LaYAl2O6 (R32), biaxial ε∥ = -1%, (10-10) plane; GGA-PBEsol (remark: doubtful: the cells may differ in a second way, such as a distortion that only some of them made, so their differences needn't come from the stated change); computed band gap: 4.02 eV
PbCdSe2 (Pmn21); PBE0@PBE; computed band gap: 1.69 eV
InBSb2 (R3m); MACE-MPA-0 (machine-learned potential); B0: 39 GPa
IrPtSi2 (P21/m), (010)-plane biaxial strain: +2%, cell clamped out of plane; revPBE; density of states within about 0.2 eV of the Fermi energy: 0.161 states/eV per atom
TiSiC2 (P3m1); SevenNet-l3i5 (machine-learned potential) (remark: without LO-TO splitting); highest phonon wavenumber at q = 0 (without LO–TO splitting): 833 cm-1
HfWO4 (P21); PET-MAD-S 1.6 (machine-learned potential); softest optical mode frequency at q = 0 (negative if unstable): 114.2 cm-1
CoRu (Pm-3m); GGA-PBE; formation energy per atom: 0.34 eV per atom
TaNbSe5 (P1); MACE-MPA-0+D3(BJ) (machine-learned potential); softest optical mode frequency at q = 0 (negative if unstable): 25.94 cm-1
Al3P2As (P3m1), uniaxial strain ε = -0.5% along [0001]; GGA-PBEsol; energy relative to the unstrained structure: 0.244 meV/atom; axial stress under uniaxial loading (tensile positive): -0.694 GPa
HfZrGe2O8 (I-4), under 2.5 GPa; MS2; computed Eg (direct): 4.375 eV
MoSb (P-6m2); GGA-PBE; C13: 126.7 GPa; C33: 275.6 GPa; C44: 125.2 GPa; isotropically averaged Drude plasma energy: 4.235 eV; in-plane Drude plasma frequency: 4.088 eV; intraband plasma frequency ωp (E ∥ c): 4.517 eV
WTi2ReS8 (P3m1); PBE+D3(BJ); largest single-site spin moment (m_max): 0.420 μ_B